DFT results

RbAlO₂ (rubidium aluminate) (Fd-3m, #227) by r2SCAN meta-GGA -> ΔE_f -2.77 eV atom⁻¹
Mn2TiO5 (Cc) by r2SCAN+U -> ΔE_f -2.46 eV atom⁻¹